First-principles data

CrAgIn<sub>8</sub> in R-3m was studied in r²SCAN, where its ΔE<sub>f</sub> equals 0.17 eV per atom.

Bi<sub>2</sub>NiHfO<sub>6</sub> in P2<sub>1</sub>/c was studied in HSE06+D3, where its ΔE<sub>f</sub> equals -1.97 eV per atom.